DFT results

radium strontium arsenide RaSrAs₂ in P6₃/mmc | HSE06 hybrid DFT | theoretical lowest direct bandgap 0.38 eV
barium gallium selenide Ba₅Ga₂Se₈ in Cmce | HSE06 hybrid DFT | theoretical lowest direct bandgap 2.85 eV